First-principles data

formula; symmetry; method; E_form [eV atom⁻¹]
AlGa₄N₃O₃; Pmm2, #25; DFT (LDA); -1.5